DFT results

PW91 predicts that FeSi-type cobalt monosilicide (-3% biaxial strain in (001), no Poisson relaxation) has a calculated E_gap of 0.00 eV.

PBE gives Al7 Co2 Cu4 Ni2 (space group No. 156) a magnetic moment of 0.23 Bohr magnetons per atom.